Computed values

Crystal & Space group & Case & Functional & Remark & Result \\
\hline
H3I3Se3TiZr2 & Cm & - & rVV10 & - & bulk modulus 43 GPa \\
ordered Hg0.4Zn0.6S & R3m & - & PBEsol & - & volume 21.5 Å³/atom \\
AsLaORu & P4/nmm & - & LDA & - & density of states within about 0.2 eV of the Fermi level 0.267 states/eV per atom \\
Al3As2In4P5 & R3m & - & PET-OMat-S (machine-learned potential) & - & volume 24.7 Å³/atom \\
CaSeTe3Zn3 & R3m & (0001) in-plane biaxial strain of -0.8% & LDA & - & energy relative to the unstrained cell 1.051 meV/atom; mean in-plane stress, positive in tension -0.738 GPa \\
Au2MgMo & P4/mmm & - & LDA & - & calculated band gap 0.00 eV \\
Mg4O2S3Sr & Cm & - & LDA & - & calculated band gap 2.06 eV \\
CaCdO2 & P4/mmm & - & HSE06 & doubtful: it includes the strain energy of another functional's geometry & energy of mixing from CaO and CdO in the Fm-3m structure -18.1 meV/atom \\
Ga3BP3Sb & Amm2 & - & PET-OMat-S (machine-learned potential) & - & elastic Debye temperature 396.2 K \\
ordered Sr2ZnSb0.5As0.5Bi & Cm & - & PBEsol+D3 & doubtful: it includes the strain energy of another functional's geometry & formation energy -0.78 eV/atom \\
AlPt5 & P-62m & - & r2SCAN & - & volume 15.0 Å³/atom \\
ordered Ga2.5In1.5N3As & P3m1 & - & MACE-MPA-0 (machine-learned potential) & - & lowest optical phonon at the zone centre (negative if imaginary) 13.59 cm⁻¹ \\